Q: What does r2SCAN give for Sc2Mn3Al [#5]?
A: The magnetization M is 0.00 μB per atom.

Q: What does r2SCAN give for MnNiIr2 [I-4m2]?
A: The magnetization M is 0.00 μB per atom.

Q: What does r²SCAN+rVV10 give for Cs3Ce3ThTe8 [#166]?
A: The magnetization M is 0.20 μB per atom.

Task: estimate the r2SCAN result for CrRh4Zn3 [P4/mmm].
Answer: magnetization M 0.00 μB per atom

Q: What does r²SCAN+rVV10 give for C12H12CuN4O4 [C2/c]?
A: The magnetization M is 0.03 μB per atom.

Q: What does r2SCAN give for Sc2VInC [#123]?
A: The magnetization M is 0.37 μB per atom.

Task: estimate the r2SCAN result for Rh3PdPt12 [#123].
Answer: magnetization M 0.49 μB per atom

Q: What does r2SCAN give for MnFe2NiN [#123]?
A: The magnetization M is 1.95 μB per atom.

Q: What does r2SCAN give for Cr3FeCo4 [#139]?
A: The magnetization M is 0.00 μB per atom.

Task: estimate the r2SCAN result for Cu3CrTe3S [#160].
Answer: magnetization M 0.00 μB per atom

Task: estimate the r²SCAN+U result for CuMo3O10·H2O [Pnma].
Answer: magnetization M 0.00 μB per atom

Q: What does r2SCAN give for UPtGe [#44]?
A: The magnetization M is 0.00 μB per atom.

Q: What does r2SCAN give for FeRhIr [#156]?
A: The magnetization M is 0.00 μB per atom.

Task: estimate the r²SCAN+U result for ZnCrPuO6 [#163].
Answer: magnetization M 0.44 μB per atom

Task: estimate the r²SCAN+U result for CoF3 [#21].
Answer: magnetization M 0.00 μB per atom

Task: estimate the r²SCAN+U+rVV10 result for Rb2HgMnBr6 [C2/m].
Answer: magnetization M 0.00 μB per atom